When the Sr-Ni-Sn compound SrNiSn2 in Cmcm, No. 63 is calculated with r2SCAN+rVV10, the ratio of the second-greatest to the greatest of the three principal plasma energies is 0.91, the share of sunlight that a flat surface absorbs is 47 % and the transmittance of daylight through a film 10 nm thick is 36.7 %. We ran r²SCAN on the scandium silicide Sc2Si in Pnma, No. 62 and found that its ratio of the second-greatest to the greatest of the three principal plasma energies is 0.75, its share of sunlight that a flat surface absorbs is 53 %, its transmittance of daylight through a film 10 nm thick is 24 %, its plasmonic quality −ε1/ε2 at 633 nm is 0.00, its reflectance at 633 nm is 45 % and its contrast of the reflectance between polarisations at 633 nm is 4 points. We ran r2SCAN+rVV10 on the zirconium vanadium telluride ZrV2Te4 in C2/m, No. 12 (remark: only rough, in a semimetal) and found that its ratio of the second-greatest to the greatest of the three principal plasma energies is 0.90. When Ti6In2O in C2/m is calculated with r²SCAN, the ratio of the second-greatest to the greatest of the three principal plasma energies is 0.78, the share of sunlight that a flat surface absorbs is 46 %, the transmittance of daylight through a film 200 nm thick is 0.00 %, the plasmonic quality −ε1/ε2 at 555 nm is 0.00, the reflectance at 555 nm is 51 % and the contrast of the reflectance between polarisations at 555 nm is 4 points. We ran r²SCAN on A15 Mo3Ge in Pm-3n, No. 223 and found that its ratio of the second-greatest to the greatest of the three principal plasma energies is 1, its share of sunlight that a flat surface absorbs is 38 %, its transmittance of daylight through a film 200 nm thick is 0.00 %, its plasmonic quality −ε1/ε2 at 555 nm is 0.00, its reflectance at 555 nm is 58 % and its contrast of the reflectance between polarisations at 555 nm is 0 points. We ran r²SCAN on Mg4AuHg in Pmc21 and found that its ratio of the second-greatest to the greatest of the three principal plasma energies is 0.92, its share of sunlight that a flat surface absorbs is 21 %, its transmittance of daylight through a film 10 nm thick is 21 %, its plasmonic quality −ε1/ε2 at 633 nm is 1.12, its reflectance at 633 nm is 77 % and its contrast of the reflectance between polarisations at 633 nm is 3 points. We ran r²SCAN on the strontium nickel germanide SrNi2Ge in P6_3/mmc, No. 194 and found that its ratio of the second-greatest to the greatest of the three principal plasma energies is 1, its share of sunlight that a flat surface absorbs is 43 %, its transmittance of daylight through a film 200 nm thick is 0.00 %, its plasmonic quality −ε1/ε2 at 555 nm is 0.00, its reflectance at 555 nm is 42 % and its contrast of the reflectance between polarisations at 555 nm is 1 points. When the calcium indium nitride Ca2InN in Cmcm, No. 63 is calculated with r2SCAN+rVV10, the ratio of the second-greatest to the greatest of the three principal plasma energies is 0.69, the share of sunlight that a flat surface absorbs is 52 %, the transmittance of daylight through a film 10 nm thick is 41 %, the plasmonic quality −ε1/ε2 at 633 nm is 0.00, the reflectance at 633 nm is 47 % and the contrast of the reflectance between polarisations at 633 nm is 25 points. We ran r²SCAN on Ti2CN in Imma and found that its ratio of the second-greatest to the greatest of the three principal plasma energies is 0.98, its share of sunlight that a flat surface absorbs is 46 %, its transmittance of daylight through a film 10 nm thick is 51 %, its plasmonic quality −ε1/ε2 at 633 nm is 0.00, its reflectance at 633 nm is 28 % and its contrast of the reflectance between polarisations at 633 nm is 2 points. We ran r²SCAN on the Pd-Hg-In compound Pd5Hg2In in I4/mmm, No. 139 and found that its ratio of the second-greatest to the greatest of the three principal plasma energies is 0.84, its share of sunlight that a flat surface absorbs is 37 %, its transmittance of daylight through a film 10 nm thick is 30 %, its plasmonic quality −ε1/ε2 at 633 nm is 0.51, its reflectance at 633 nm is 63 % and its contrast of the reflectance between polarisations at 633 nm is 5 points. When the iron iridium silicide Fe6IrSi in P4/mmm, No. 123 is calculated with r²SCAN, the ratio of the second-greatest to the greatest of the three principal plasma energies is 0.95, the share of sunlight that a flat surface absorbs is 37 %, the transmittance of daylight through a film 10 nm thick is 21 %, the plasmonic quality −ε1/ε2 at 633 nm is 0.27, the reflectance at 633 nm is 62 % and the contrast of the reflectance between polarisations at 633 nm is 0 points. When the Nb-Rh-Pd compound Nb6RhPd in Pm-3, No. 200 is calculated with r²SCAN, the ratio of the second-greatest to the greatest of the three principal plasma energies is 1, the share of sunlight that a flat surface absorbs is 31 %, the transmittance of daylight through a film 10 nm thick is 11 %, the plasmonic quality −ε1/ε2 at 633 nm is 0.19, the reflectance at 633 nm is 66 % and the contrast of the reflectance between polarisations at 633 nm is 0 points. We ran r²SCAN on the manganese iron germanide Mn4FeGe3 in P-31m, No. 162 and found that its ratio of the second-greatest to the greatest of the three principal plasma energies is 0.94, its share of sunlight that a flat surface absorbs is 45 %, its transmittance of daylight through a film 10 nm thick is 25 %, its plasmonic quality −ε1/ε2 at 633 nm is 0.07, its reflectance at 633 nm is 56 % and its contrast of the reflectance between polarisations at 633 nm is 5 points. When Hf6Co16Ge7 in Fm-3m is calculated with r²SCAN, the ratio of the second-greatest to the greatest of the three principal plasma energies is 1, the share of sunlight that a flat surface absorbs is 42 %, the transmittance of daylight through a film 10 nm thick is 19 %, the plasmonic quality −ε1/ε2 at 633 nm is 0.00, the reflectance at 633 nm is 57 % and the contrast of the reflectance between polarisations at 633 nm is 0 points. We ran r²SCAN on Hf3AlC2 MAX phase in P63/mmc and found that its ratio of the second-greatest to the greatest of the three principal plasma energies is 1, its share of sunlight that a flat surface absorbs is 49 %, its transmittance of daylight through a film 10 nm thick is 28 %, its plasmonic quality −ε1/ε2 at 633 nm is 0.00, its reflectance at 633 nm is 46 % and its contrast of the reflectance between polarisations at 633 nm is 11 points. When the lithium yttrium silicide Li2YSi2 in I4/mmm, No. 139 is calculated with r2SCAN+rVV10, the ratio of the second-greatest to the greatest of the three principal plasma energies is 1, the share of sunlight that a flat surface absorbs is 51 %, the transmittance of daylight through a film 10 nm thick is 34 %, the plasmonic quality −ε1/ε2 at 633 nm is 0.00, the reflectance at 633 nm is 38 % and the contrast of the reflectance between polarisations at 633 nm is 5 points. When InGe2Te3 in Immm is calculated with r²SCAN, the ratio of the second-greatest to the greatest of the three principal plasma energies is 0.78, the share of sunlight that a flat surface absorbs is 32 %, the transmittance of daylight through a film 200 nm thick is 0.00 %, the plasmonic quality −ε1/ε2 at 555 nm is 0.50, the reflectance at 555 nm is 71 % and the contrast of the reflectance between polarisations at 555 nm is 2 points. When In4BiSb3 in P-43m is calculated with r2SCAN+rVV10 (remark: only rough, in a semimetal), the ratio of the second-greatest to the greatest of the three principal plasma energies is 1. We ran r²SCAN on Sc3Te2Se in C2/m, No. 12 and found that its ratio of the second-greatest to the greatest of the three principal plasma energies is 0.83, its share of sunlight that a flat surface absorbs is 54 %, its transmittance of daylight through a film 10 nm thick is 66 %, its plasmonic quality −ε1/ε2 at 633 nm is 0.17, its reflectance at 633 nm is 35 % and its contrast of the reflectance between polarisations at 633 nm is 8 points. We ran r²SCAN on mu-Mo6Fe7 and found that its ratio of the second-greatest to the greatest of the three principal plasma energies is 1, its share of sunlight that a flat surface absorbs is 34 %, its transmittance of daylight through a film 10 nm thick is 13 %, its plasmonic quality −ε1/ε2 at 633 nm is 0.08, its reflectance at 633 nm is 64 % and its contrast of the reflectance between polarisations at 633 nm is 3 points. We ran r²SCAN on the Ca-Rh-Bi compound CaRhBi2 in P4/nmm, No. 129 and found that its ratio of the second-greatest to the greatest of the three principal plasma energies is 1, its share of sunlight that a flat surface absorbs is 35 %, its transmittance of daylight through a film 10 nm thick is 36 %, its plasmonic quality −ε1/ε2 at 633 nm is 0.64, its reflectance at 633 nm is 64 % and its contrast of the reflectance between polarisations at 633 nm is 21 points. When the Mn-Pd-Au compound MnPd4Au3 in I4/mmm, No. 139 is calculated with r²SCAN, the ratio of the second-greatest to the greatest of the three principal plasma energies is 0.97, the share of sunlight that a flat surface absorbs is 36 %, the transmittance of daylight through a film 10 nm thick is 24 %, the plasmonic quality −ε1/ε2 at 633 nm is 0.23, the reflectance at 633 nm is 58 % and the contrast of the reflectance between polarisations at 633 nm is 1 points. We ran r²SCAN on the lanthanum germanide La3Ge7 in Cmmm, No. 65 and found that its ratio of the second-greatest to the greatest of the three principal plasma energies is 0.97, its share of sunlight that a flat surface absorbs is 36 %, its transmittance of daylight through a film 10 nm thick is 27 %, its plasmonic quality −ε1/ε2 at 633 nm is 0.32, its reflectance at 633 nm is 61 % and its contrast of the reflectance between polarisations at 633 nm is 16 points. When the cobalt silicide Co2Si in Pnma, No. 62 is calculated with r²SCAN, the ratio of the second-greatest to the greatest of the three principal plasma energies is 0.76, the share of sunlight that a flat surface absorbs is 42 %, the transmittance of daylight through a film 10 nm thick is 22.9 %, the plasmonic quality −ε1/ε2 at 555 nm is 0.13, the reflectance at 555 nm is 56 % and the contrast of the reflectance between polarisations at 555 nm is 4 points. When the palladium telluride Pd3Te2 in Cmcm, No. 63 is calculated with r²SCAN, the ratio of the second-greatest to the greatest of the three principal plasma energies is 0.95, the share of sunlight that a flat surface absorbs is 35 %, the transmittance of daylight through a film 10 nm thick is 37 %, the plasmonic quality −ε1/ε2 at 633 nm is 0.84, the reflectance at 633 nm is 67 % and the contrast of the reflectance between polarisations at 633 nm is 6 points. We ran r²SCAN on the niobium telluride Nb2Te in C2/m, No. 12 and found that its ratio of the second-greatest to the greatest of the three principal plasma energies is 0.99, its share of sunlight that a flat surface absorbs is 43 %, its transmittance of daylight through a film 10 nm thick is 21 %, its plasmonic quality −ε1/ε2 at 633 nm is 0.00, its reflectance at 633 nm is 55 % and its contrast of the reflectance between polarisations at 633 nm is 5 points. We ran r2SCAN+rVV10 on the silver telluride Ag2Te3 in Fdd2, No. 43 and found that its ratio of the second-greatest to the greatest of the three principal plasma energies is 0.81, its share of sunlight that a flat surface absorbs is 43 %, its transmittance of daylight through a film 10 nm thick is 30 %, its plasmonic quality −ε1/ε2 at 633 nm is 0.31, its reflectance at 633 nm is 53 % and its contrast of the reflectance between polarisations at 633 nm is 40 points. We ran r²SCAN on the tantalum aluminum carbide Ta3AlC in Cmcm, No. 63 and found that its ratio of the second-greatest to the greatest of the three principal plasma energies is 0.98, its share of sunlight that a flat surface absorbs is 45 %, its transmittance of daylight through a film 200 nm thick is 0.00 %, its plasmonic quality −ε1/ε2 at 555 nm is 0.00, its reflectance at 555 nm is 52 % and its contrast of the reflectance between polarisations at 555 nm is 3 points. When Zr5Te6 in P-3m1 is calculated with r²SCAN, the ratio of the second-greatest to the greatest of the three principal plasma energies is 0.62, the share of sunlight that a flat surface absorbs is 54 %, the transmittance of daylight through a film 200 nm thick is 0.00 %, the plasmonic quality −ε1/ε2 at 555 nm is 0.00, the reflectance at 555 nm is 42 % and the contrast of the reflectance between polarisations at 555 nm is 5 points. We ran r2SCAN+rVV10 on Ag3SbTe4 in C2/m, No. 12 and found that its ratio of the second-greatest to the greatest of the three principal plasma energies is 0.86, its share of sunlight that a flat surface absorbs is 40 %, its transmittance of daylight through a film 10 nm thick is 18 %, its plasmonic quality −ε1/ε2 at 633 nm is 0.00, its reflectance at 633 nm is 54 % and its contrast of the reflectance between polarisations at 633 nm is 4 points. We ran r²SCAN on Zr6NiGa2 in P-62m and found that its ratio of the second-greatest to the greatest of the three principal plasma energies is 0.41, its share of sunlight that a flat surface absorbs is 42 %, its transmittance of daylight through a film 10 nm thick is 23 %, its plasmonic quality −ε1/ε2 at 633 nm is 0.00, its reflectance at 633 nm is 56 % and its contrast of the reflectance between polarisations at 633 nm is 9 points. When the Mg-Au-Hg compound Mg3Au2Hg in P4/mmm, No. 123 is calculated with r²SCAN, the ratio of the second-greatest to the greatest of the three principal plasma energies is 1, the share of sunlight that a flat surface absorbs is 12 %, the transmittance of daylight through a film 10 nm thick is 24 %, the plasmonic quality −ε1/ε2 at 633 nm is 2.85, the reflectance at 633 nm is 89 % and the contrast of the reflectance between polarisations at 633 nm is 0 points.